DFT results

Task: estimate the r²SCAN result for orthorhombic lanthanum borate.
Answer: mass per unit volume 5.30 g/cm^3 and E_coh per atom 7.07 eV/atom
In the lab, LaBO3 (high-temperature monoclinic, P21/m) shows a density of 5.12 g/cm³ (X-ray density).

Q: What does r²SCAN give for ErIr4B4 (P4_2/nmc)?
A: The mass per unit volume is 15.26 g/cm^3, the energy above the convex hull of competing phases is 56 meV atom⁻¹ and the N(EF) is 0.37 per eV per atom.